Calculated properties

| compound | symmetry | method | remark | result |
|---|---|---|---|---|
| hexagonal Cs$_{2}$Mo$_{3}$As$_{3}$ | P-6m2 | r²SCAN+rVV10 | - | real part of the dielectric function at 633 nm 18; imaginary part of the relative permittivity at 633 nm 10 |
| orthorhombic La$_{2}$CuAl | Imm2 | r2SCAN meta-GGA | - | L* 82; CIELAB a* 2; color parameter b* 2; chroma in the CIE L*a*b* colour space 3 |
| intermetallic NiRhIn2 | P4/mmm, No. 123 | r2SCAN meta-GGA | - | real part of the dielectric function at 633 nm -1.1; imaginary part of the relative permittivity at 633 nm 11 |
| hexagonal Hg$_{3}$AsSe$_{4}$I | P6$_{3}$mc | r²SCAN+rVV10 | - | band gap pressure coefficient -42.1 meV/GPa; calculated V(dE_g/dV) 0.98 eV; calculated dE_g^dir/d ln V -0.38 eV; hydrostatic bulk modulus 23.4 GPa |
| monoclinic AgAs$_{2}$O$_{6}$ | C2/c | r2SCAN meta-GGA | elastically unstable | mass density 4.60 g/cc |
| tetragonal TaNi$_{2}$Ru | I4/mmm | r2SCAN meta-GGA | - | ⟨q$_{Bader}$⟩(Ta) 1.34 e; ⟨q$_{Bader}$⟩(Ni) -0.34 e; ⟨q$_{Bader}$⟩(Ru) -0.67 e |
| orthorhombic ZnSe$_{2}$O$_{5}$ | Pbcn | r2SCAN meta-GGA | - | bulk modulus K 70 GPa |
| monoclinic Ca$_{2}$RuNbO$_{6}$ | P2$_{1}$/m | r2SCAN meta-GGA | - | density of electronic states at ε$_{F}$ 0.082 per eV per atom |